Calculated properties

crystal  space group  case  method  remark  energy of formation [eV]
hexagonal HgO  -  neutral interstitial H atom, 24-atom cell, O-rich growth conditions  DFT-LDA  doubtful: it includes the strain energy of another functional's geometry  -0.59
TaSbO₅  Pm  neutral interstitial H atom, 28-atom supercell, referenced to the pure elements  DFT-LDA  -  2.24
ZrSnHf2Si4O16  Immm  neutral Si vacancy (site 2 of 2), 24-atom cell, from the pure elements  GGA-PBE  -  11.85
ordered TiSi₀.₈₇₅Ge₀.₁₂₅  C2/m  neutral vacant Si site (site 4 of 5), 32-atom supercell, referenced to the pure elements  GGA-PBEsol  -  2.31
CsAuSe  Cmcm  neutral Cu interstitial, 24-atom cell, from the pure elements  PET-OMat-S (machine-learned potential)  -  1.07
GeSi₅C₅Sn  Cm  neutral vacant C site (site 3 of 3), 36-atom supercell, referenced to the pure elements  GGA-PBEsol  -  0.19
BaCuP (barium copper phosphide)  P6₃/mmc  neutral vacant Ba site, 24-atom supercell, referenced to the pure elements  RPBE  doubtful: it includes the strain energy of another functional's geometry  2.83
ordered InP₀.₅As₀.₅  P-4m2  neutral antisite In on the As sublattice, 32-atom supercell, referenced to the pure elements  GGA-PBE  -  2.31
ZnSiO3  R32  neutral O vacancy (4-fold site), 40-atom cell, from the pure elements  DFT-LDA  doubtful: it includes the strain energy of another functional's geometry  4.76
Cd5HgS3Te3  Pm  neutral Cd vacancy (site 2 of 5), 24-atom cell, from the pure elements  PBE+D4  -  2.28
TiSi (titanium silicide)  Cmmm  neutral antisite Si on the Ti sublattice, 32-atom cell, Ti-rich growth conditions  GGA-PBEsol  -  2.45
intermetallic Li₃Bi  P6₃/mmc  neutral vacant Bi site, 24-atom cell, Li-rich growth conditions  r²SCAN+D3(BJ)  doubtful: it includes the strain energy of another functional's geometry  1.06
ordered Ge₀.₈₁₂₅Si₀.₁₈₇₅  Cm  neutral vacant Si site (site 3 of 3), 32-atom cell, Ge-rich growth conditions  GGA-PBE  doubtful  2.19
ordered W₀.₂₅Mo₀.₇₅Se₂  P-6m2  neutral interstitial O atom, 36-atom supercell, referenced to the pure elements  DFT-LDA  doubtful: it includes the strain energy of another functional's geometry  -0.16
MoPAs  Cm  neutral Mo interstitial, 36-atom supercell, referenced to the pure elements  r2SCAN meta-GGA  doubtful: it includes the strain energy of another functional's geometry  3.65
In₂Al₄NAs₅  P3m1  neutral vacant As site (site 2 of 5), 36-atom supercell, referenced to the pure elements  PBE+rVV10L  doubtful: it includes the strain energy of another functional's geometry  3.31